Simulation summary

When Li2Ge3ON4 in Cm is calculated with DFT-HSE06, the theoretical smallest direct band-gap energy Eg,dir is 3.28 eV.

We ran DFT-HSE06 on ZnNaPS4 in I-4 and found that its theoretical smallest direct band-gap energy Eg,dir is 4.38 eV, its crystallographic density Dx is 2.40 g/cm3 and its ΔE vs. competing phases is 19 meV per atom.

We ran DFT-HSE06 on Zn3LiSbSe2 in Imm2 and found that its theoretical smallest direct band-gap energy Eg,dir is 1.38 eV, its crystallographic density Dx is 5.06 g/cm3 and its ΔE vs. competing phases is 58 meV per atom.

We ran DFT-r2SCAN on ZnSr6H12Br2 in P-3 and found that its theoretical smallest direct band-gap energy Eg,dir is 3.63 eV.

We ran DFT-HSE06 on Na2As2SeS3 in P1 and found that its theoretical smallest direct band-gap energy Eg,dir is 2.00 eV.

We ran DFT-HSE06 on wurtzite GaN in P6_3mc and found that its theoretical smallest direct band-gap energy Eg,dir is 3.21 eV, its crystallographic density Dx is 6.11 g/cm3 and its ΔE vs. competing phases is -554 meV per atom. In the lab, it shows a band gap of 3.45 eV (298 K, direct) and a density of 6.15 g/cm³ (298 K).

When Be2Bi2O5 in C2/c is calculated with DFT-HSE06, the theoretical smallest direct band-gap energy Eg,dir is 3.77 eV.

We ran DFT-HSE06 on molybdenite (MoS2) in P6_3/mmc and found that its theoretical smallest direct band-gap energy Eg,dir is 2.08 eV.

When HfBa3Sb2O9 in P3m1 is calculated with DFT-HSE06, the theoretical smallest direct band-gap energy Eg,dir is 3.26 eV and the theoretical energy gap including spin-orbit interaction is 2.70 eV.

We ran DFT-HSE06 on MgCu2GeSe4 in I-4 and found that its theoretical smallest direct band-gap energy Eg,dir is 1.30 eV.

When TiCa2BaO5 in Immm is calculated with DFT-HSE06, the theoretical smallest direct band-gap energy Eg,dir is 4.26 eV.

We ran DFT-HSE06 on HfRaSeS2 in Ima2 and found that its theoretical smallest direct band-gap energy Eg,dir is 1.49 eV.

We ran DFT-HSE06 on ScOF in Imma and found that its theoretical smallest direct band-gap energy Eg,dir is 5.98 eV.

We ran r²SCAN+rVV10 on CuLaSe2 in P2_1/c and found that its theoretical smallest direct band-gap energy Eg,dir is 1.17 eV.

We ran DFT-HSE06 on Cs6S3Br7 in P2 and found that its theoretical smallest direct band-gap energy Eg,dir is 3.20 eV.

We ran DFT-r2SCAN on PtCeBa2O6 in Fm-3m and found that its theoretical smallest direct band-gap energy Eg,dir is 1.63 eV.

When ZnNaP in Pnma is calculated with HSE06+D3, the theoretical smallest direct band-gap energy Eg,dir is 2.09 eV and the crystallographic density Dx is 3.97 g/cm3.

We ran DFT-HSE06 on InBi2S4Cl in C2/m and found that its theoretical smallest direct band-gap energy Eg,dir is 2.41 eV.

When AgYS2 in I4_1md is calculated with r²SCAN+rVV10, the theoretical smallest direct band-gap energy Eg,dir is 2.62 eV.

We ran r²SCAN+rVV10 on Li4CdO3 in I-4m2 and found that its theoretical smallest direct band-gap energy Eg,dir is 2.49 eV.

When CuBaF4 in Cmc2_1 is calculated with DFT-HSE06, the theoretical smallest direct band-gap energy Eg,dir is 4.51 eV.

When Lu2SiBr2 in P-3m1 is calculated with HSE06+D3, the theoretical smallest direct band-gap energy Eg,dir is 0.83 eV, the crystallographic density Dx is 6.79 g/cm3 and the ΔE vs. competing phases is 21 meV per atom.

When HgCdSbBr in Pmma is calculated with DFT-HSE06, the theoretical smallest direct band-gap energy Eg,dir is 1.89 eV.

When Zn2SeCl2 in I-4m2 is calculated with DFT-HSE06, the theoretical smallest direct band-gap energy Eg,dir is 3.13 eV.

We ran DFT-HSE06 on VAuLi2S4 in P-42m and found that its theoretical smallest direct band-gap energy Eg,dir is 2.35 eV.

We ran DFT-HSE06 on SbI2F in Imm2 and found that its theoretical smallest direct band-gap energy Eg,dir is 2.82 eV.

When In2Na2KAs3 in P-4m2 is calculated with DFT-HSE06, the theoretical smallest direct band-gap energy Eg,dir is 0.45 eV.

When NH4GeBr3 in R3m is calculated with DFT-HSE06, the theoretical smallest direct band-gap energy Eg,dir is 1.70 eV.

When GaSc3S6 in Cmc2_1 is calculated with DFT-PBEsol, the theoretical smallest direct band-gap energy Eg,dir is 1.36 eV.

When NbCu2KS4 in P2 is calculated with DFT-HSE06, the theoretical smallest direct band-gap energy Eg,dir is 2.78 eV.

When ScAgS2 in Fd-3m is calculated with DFT-HSE06, the theoretical smallest direct band-gap energy Eg,dir is 2.74 eV and the crystallographic density Dx is 4.63 g/cm3.

When CaCl2 in R-3m is calculated with DFT-HSE06, the theoretical smallest direct band-gap energy Eg,dir is 6.89 eV. As measured, CaCl2 (Pnnm) has a band gap of 10.5 eV (single crystal, XPS and quantum yield).